Calculated properties

| formula | space group | case | functional | remark | result |
|---|---|---|---|---|---|
| InAlP2 | #115 | Re_{In} | r2SCAN | the spin is unsure | on-site magnetic moment of Re in the -1 charge state, integrated over the PAW sphere 0.45 μ_B |
| adsorbate-free Rh(111) | - | band of the Al-C stretch of CH3 bonded to Al (mixed with the rock of CH3 bonded to Al; one mode per cell) at the reacting site before the step Cl* + AlMe2* → AlMe2Cl (earlier: AlMe2Cl monomer dissociates at its bond to Cl), cell area 1.0 nm² | r2SCAN+rVV10 | not checked against measurements | IR intensity per cell with the field normal to the surface 29 km/mol |
| In-Ga-Zn oxide (amorphous, 1:2:1 metal atomic ratio) | - | O atom (of a hydroxyl; neighbours Ga at 1.87 Å (which has 4 O), Zn at 2.02 Å (4 O); H at 0.970 Å; 0.97 Å from the defect) at interstitial H (charge +1; as a hydroxyl; nearest metals Ga at 2.5 Å, Zn at 2.5 Å, Zn at 2.6 Å, In at 2.8 Å and Ga at 3.0 Å) | HSE06 on r2SCAN geometries | such values missed their lab check; a learned potential made the glass; the sign means little, as η is near 1 | ¹⁷O quadrupolar coupling constant C_Q 7.27 MHz; electric-field-gradient (EFG) asymmetry η 0.95 |
| SiMe3(NMe2) adsorbed on α-cristobalite SiO2(101) with 4.9 OCH3 per nm² | - | coverage 0.61 per nm², reacted: split into SiC3H9 (on O) and C3H9N (with CH3 from the surface, unbound), 1 Si-N bond opened | HSE06-D3//r2SCAN+rVV10 | not checked against measurements; other products may be lower | reaction energy for chemisorption from the gas, with reaction at the surface (negative = exothermic) -1.73 eV |
| (0001)-oriented α-Al2O3 with a hydroxylated surface (15.3 bridging OH sites/nm²) | - | band of the Al-O stretch of OH bonded to two Al (one mode per cell) at the reacting site after the step O-H* + O-SiMe2(NMe2)* → (O)2SiMe2* + HNMe2 (earlier: SiMe2(NMe2)2 binds at O-H and loses NMe2 as HNMe2), cell area 1.4 nm² | r2SCAN+rVV10 | such values missed their lab check in r2SCAN+rVV10; the product may have lower forms; less sure, as it couples to atoms that were held | harmonic vibrational frequency 664 cm⁻¹ |
| the aqueous cleavage of the In-N bond of In(OH)F(H2O)-NHIn(OH)2(H2O) (a cluster model of InN) by acid hydrolysis with H3O⁺ | - | 3 further explicit waters, etchant at 1 mol/L, hydrolysis | ωB97M-V/SMD//B3LYP-D4 | this method missed its lab check; the metal has fewer neighbors than in many solids, so may react far more easily than its film; the metal may hold too few waters; ωB97M-V's barriers on metals are below measured ones; forms with a further bridge, which can be much lower, were left out | electronic part (gas phase) of the Gibbs activation barrier at 25 °C 132.1 kJ/mol; continuum solvation contribution to ΔG‡ at 25 °C -56.5 kJ/mol; ΔZPE‡ at 25 °C -0.8 kJ/mol; finite-temperature enthalpy correction to the Gibbs free energy barrier (without ZPVE) at 25 °C -4.7 kJ/mol; entropic component of the activation free energy (−TΔS, 25 °C) 9.5 kJ/mol |
| a regular Ge-Ge bond with added 2 H near the interface of GeO2 on Ge(001) | - | 1.1 Å into the Ge from interface 1 | r2SCAN | one site in one model; not checked against measurements | passivation energy relative to H2 molecules (negative if exothermic) with the Fermi level at Ge midgap 0.44 eV |
| LiF(100) | - | ligand transfer F* + B(CH3)3 → CH3* + BF(CH3)2, which hands CH3 to a top Li atom (originally bonded to 5 F), 1.18 nm² cell | HSE06-D3(BJ)//r2SCAN+rVV10 | not checked against measurements | ΔE_ads before reaction (negative if bound) -0.56 eV |
| an O vacancy near the interface of orthorhombic HfO2(100) on amorphous SiO2 | - | 1.8 Å into the orthorhombic HfO2 from interface 2, total charge +1, reaction: H in the O vacancy → the vacancy + H on a nearby anion | r2SCAN + transition-state theory with a kT/h prefactor | one path at one site in one model; not checked against measurements | log10 of the forward rate constant (s⁻¹) from the ZPE-corrected barrier at 125 °C -17.1; log10 of the forward rate constant (s⁻¹) from the ZPE-corrected barrier at 400 °C -4.6; zero-point-corrected log10 of the reverse reaction rate in s⁻¹ at 125 °C 4.3; zero-point-corrected log10 of the reverse reaction rate in s⁻¹ at 400 °C 8.0 |
| NiSi2 | #225 | Ag_{Ni} | RPBE on r2SCAN geometries | not checked against measurements | heat of solution of silver (references: bulk Ag and bulk Ni) 3.37 eV |
| clean Cu2O(111) | - | Cl atom (in Cl4Si2; bonded to Si; one of 3 alike) of reacted Si2Cl6 (split into Cl4Si2 (on Cu and O) and 2 × Cl (on Cu)), areal coverage of 0.81 per square nanometer | PBEsol ΔSCF on r2SCAN+rVV10 geometries | its lab check passed, but had no case like this; another termination may be more stable; the surface is metastable, as it has a lower form; other products may be lower | Cl 2p3/2 binding energy (referenced to the vacuum level of the adsorbate-free surface, calibrated to one measured line) 204.83 eV |
| fluorite CeO2 | - | Co_{i} | G₀W₀@r2SCAN + r2SCAN relaxation energies | a lower state may be missing; less sure for a partly filled d or f shell; r2SCAN misplaces the host's 4f levels; a charge may not be stable; an unsure finite-size correction; the host's gap may be too narrow; not converged with the cell's size; not checked against measurements | transition level ε(5+/4+) measured from the VBM -0.09 eV |
| β-ZrF4(100) decorated with a single ZrF4 unit | - | reaction Zr(NH2)2* + 2 F* → ZrF2(NH2)2(g) at the added Zr atom (originally bonded to 6 F), 1.54 nm² surface cell | ωB97M-V//r2SCAN+rVV10 | not checked against measurements; a state may be metastable | energy to desorb the etch product 3.05 eV |
| bare Cu(111) | - | C atom (bonded to 3 H and Al) of intact adsorbed AlMe, coverage 1.14 per nm² | r2SCAN ΔSCF on r2SCAN+rVV10 geometries | not checked against measurements | initial-state part of the C 1s shift (relative to C bonded to 3 H and Al in gaseous AlMe, after adding the adsorbate-free surface's work function) 1.08 eV |
| clean (100) surface of germanium with p(2×2) ordering of buckled dimers | - | surface Ge atom (bonded to 3 Ge, and to C of the adsorbate; 0.4 Å below the adsorbate-free surface's top heavy atom) beside reacted Pt(MeCp)Me3 (split into C8H13Pt (on Ge) and CH3 (on Ge)), areal coverage of 0.78 per square nanometer | r2SCAN+rVV10 | other products may be lower | lower end of the Ge–Ge bond-length range 2.46 Å; maximum Ge–Ge bond length 2.59 Å; Ge(surface)-C(adsorbate) bond distance 1.98 Å |
| amorphous ZrO2 film on amorphous Al2O3 | - | O vacancy (charge 0; 2.0 Å into the amorphous Al2O3 from the interface; nearest its centre are Al at 1.6 Å, Al at 1.8 Å and Al at 2.2 Å) in a stack | PBEsol on HSE06 geometries | atoms' shifts narrowly missed their lab check; one small model of the interface | defect-induced O 1s core-level binding energy shift (initial-state approximation, mean of 2 atoms at 2.5 Å from the defect centre) 0.07 eV; change in O 1s binding energy on introducing the defect (initial-state model, single atom, lower in value of 2 kinds of site 2.8 Å from the defect centre) -0.02 eV; initial-state contribution to the defect-induced O 1s binding-energy shift ΔEB of an individual atom 2.8 Å from the defect center (algebraically higher of 2 distinct shifts at that distance) 0.36 eV; change in O 1s binding energy on introducing the defect (initial-state model, single atom, lower in value of 2 kinds of site 3.1 Å from the defect centre) 0.03 eV; initial-state contribution to the defect-induced O 1s binding-energy shift ΔEB of an individual atom 3.1 Å from the defect center (algebraically higher of 2 distinct shifts at that distance) 0.21 eV; defect-induced initial-state O 1s CLS of a single atom at 3.2 Å from the centre of the defect -0.02 eV |
| Al3Ir | P63/mmc | free-standing 0.46 nm diameter [10-10] nanowire, 8 atoms per repeat, as Al6Ir2 | PBEsol on rescaled r2SCAN geometries | partly reconstructed from the ideal cut | highest atom-resolved magnetic moment 0.06 μ_B; minimum local magnetic moment (negative if antiparallel to the largest) 0.03 μ_B; summed site magnetic moments Σm_i per 8-atom cell 0.30 μ_B |
| gaseous VCl3(OSiMe3) | - | name: trichloro(trimethylsiloxo)vanadium | G0W0@ωB97X-D3(BJ)//ωB97X-D3(BJ) | not checked against measurements | IE of occupied level 13, numbered from the top with degenerate levels merged 14.0 eV; IE of occupied level 14, numbered from the top with degenerate levels merged 14.0 eV; IE of occupied level 15, numbered from the top with degenerate levels merged 14.6 eV; IE of occupied level 16, numbered from the top with degenerate levels merged 14.9 eV; IE of occupied level 17, numbered from the top with degenerate levels merged 15.0 eV; IE of occupied level 18, numbered from the top with degenerate levels merged 15.1 eV |
| Ti2AlC | P63/mmc | N trapped at a vacancy of Ti, N next to 2 Al and 2 Ti, one Al atom moved from its own site to a site of Ti | RPBE on rescaled r2SCAN geometries | not checked against measurements; the lone vacancy reconstructs, with one Al atom moved from its own site to a site of Ti | binding energy of interstitial nitrogen to the vacancy excluding ZPE (positive for attraction) 0.19 eV; Eb(N–vacancy) for interstitial N (positive = bound, incl. r²SCAN ZPE) 0.21 eV |
| the gas-phase dissociative ionization e⁻ + CrO2H(NMe2) → CrO2(NMe2) + H⁺ + 2 e⁻ | - | - | PBE0-D3(BJ)//ωB97X-D3(BJ) | not checked against measurements; the double hybrid and the other functionals disagree | 0 K thermochemical limit for the reaction 15.80 eV |
| hydroxylated monoclinic ZrO2(-111) surface (4.5 bridging OH/nm²) | - | Si atom (bonded to 2 H and 2 I, and to 2 O of the surface) of intact adsorbed SiH2I2, areal coverage of 0.75 per square nanometer | r2SCAN on r2SCAN+rVV10 geometries | at best metastable, as a reacted form is lower; a bond of the surface opens | ground-state q_Bader(Si) 2.65 e; Bader charge on Si in the core-hole state, including the charge of the hole 1.91 e; adsorbate Bader electron gain in the core-hole state (overstates charge transfer) 0.39 |
| an extra La atom in amorphous Na2Si2O5 | - | charge +1, mean over cells' lowest sites | r2SCAN | a learned potential made the glass | QTAIM charge of La 2.21 e; N↑ − N↓ 0.0 μ_B |
| monoclinic HfO2 | P21/c | Lu on Hf's site next to interstitial Cu, charge -1, spin 1/2, about C1 symmetry | DD-PBE0 on HSE06 geometries | this charge is never the stable one | total spin-up minus spin-down population of the Cu atoms 0.26 electrons; total spin-up minus spin-down population of the Hf atoms 0.37 electrons; total spin-up minus spin-down population of the Lu atoms 0.00 electrons; total spin-up minus spin-down population of the O atoms 0.36 electrons |
| one Ne atom on free-standing monolayer h-BN with a divacancy | - | at its minimum within the opening | r2SCAN+rVV10 | - | average in-plane outward relaxation of the nearest B atoms away from the guest 0.00 Å |